At the r2SCAN-D4//ωB97X-D3(BJ) level, the gas-phase dissociative ionization e⁻ + SbH2(NiPr2) → SbH(NiPr2)⁺ + H + 2 e⁻ (remark: not checked against measurements) shows a thermochemical threshold energy at 0 K of 8.95 eV.

According to r2SCAN-D4//ωB97X-D3(BJ), the gas-phase dissociative electron attachment e⁻ + BMe2(dmae) → BMe2 + dmae⁻ (dmae: 2-dimethylaminoethoxo) (remark: not checked against measurements) has a thermochemical threshold energy at 0 K of 3.84 eV.